Simulation summary

formula; symmetry; case; method; remark; result
monoclinic La4CoCl5; No. 12; neutral chlorine interstitial (Cl_i), 30-atom supercell; DFT-PBEsol; -; D(E) averaged from about 0.4 eV below to about 0.4 eV above EF 0.410 states/eV per atom
Pt3B; P2221; Ga substituting for B, 1 in 8; DFT-HSE06; -; D(E) averaged from about 0.4 eV below to about 0.4 eV above EF 0.363 states/eV per atom
monoclinic Co5Cu; No. 6; -; DFT-PBEsol; doubtful: it relaxed to a cell whose proportions differ from the given one's by over 8%; "D(E) averaged from about 0.4 eV below to about 0.4 eV above EF 0.927 states/eV per atom; spin polarisation near the Fermi level -53.24 %; maximum atom-resolved spin moment 1.580 Bohr magnetons"
Sn2Se3Te; Pm; Ge substituting for Sn (next to 5 Se and 1 Te), 1 in 8; rVV10; doubtful: it relaxed to a cell whose proportions differ from the given one's by over 8%; D(E) averaged from about 0.4 eV below to about 0.4 eV above EF 0.506 states/eV per atom
orthorhombic ZrNbCN; No. 25; -; r2SCAN+rVV10; -; D(E) averaged from about 0.4 eV below to about 0.4 eV above EF 0.315 states/eV per atom
hexagonal trivanadium tetrasulfide; No. 176; iodine at the sulfur position (I_S) (4-fold site), 1 in every 16 substituted; DFT-PBEsol; -; D(E) averaged from about 0.4 eV below to about 0.4 eV above EF 0.568 states/eV per atom
tetragonal Sc4TiN5; No. 139; neutral scandium monovacancy (V_Sc) (site 2 of 2), 50-atom supercell; DFT-HSE06; -; D(E) averaged from about 0.4 eV below to about 0.4 eV above EF 0.073 states/eV per atom
monoclinic CaRuBi2O8; No. 10; nitrogen at the oxygen position (N_O) (site 1 of 3), 1 in every 16 substituted; vdW-DF2; -; D(E) averaged from about 0.4 eV below to about 0.4 eV above EF 0.467 states/eV per atom
tetragonal W2RhCo; No. 139; vanadium at the tungsten position, 1 in every 16 substituted; r2SCAN+SOC; -; D(E) averaged from about 0.4 eV below to about 0.4 eV above EF 0.576 states/eV per atom
Zr4N3; Cmmm; -; MS1; -; D(E) averaged from about 0.4 eV below to about 0.4 eV above EF 0.382 states/eV per atom
LaAuAl; Imm2; -; DFT-PBEsol; -; D(E) averaged from about 0.4 eV below to about 0.4 eV above EF 0.664 states/eV per atom
rhombohedral Hf3Ti3VN7; No. 160; molybdenum at the hafnium position (Mo_Hf) (site 1 of 3), 11.1% Mo-doped; SOGGA11; doubtful: the cells may differ in a second way, such as a distortion that only some of them made, so their differences needn't come from the stated change; D(E) averaged from about 0.4 eV below to about 0.4 eV above EF 0.393 states/eV per atom
trigonal TiNi2Si6; No. 164; neutral nickel monovacancy (V_Ni), 36-atom supercell; optB88-vdW; -; D(E) averaged from about 0.4 eV below to about 0.4 eV above EF 0.401 states/eV per atom
tetragonal AgCu2; No. 139; neutral silver on the copper site (Ag_Cu), 27-atom supercell; DFT (LDA); -; D(E) averaged from about 0.4 eV below to about 0.4 eV above EF 0.276 states/eV per atom
tetragonal Zr5AgIn4; No. 123; -; SOGGA11; -; D(E) averaged from about 0.4 eV below to about 0.4 eV above EF 0.677 states/eV per atom
NbW; P4/nmm; -; DFT-r2SCAN; -; D(E) averaged from about 0.4 eV below to about 0.4 eV above EF 0.661 states/eV per atom